Simulation summary

r²SCAN run on TaLaBa2Se6 [R-3] finished: harmonic mean of the directional hole effective masses = 0.372 m_e